Q: What does GW (G0W0@PBE) give for GaN₂Y in P3m1, no. 156?
A: The calculated direct band gap is 1.903 eV.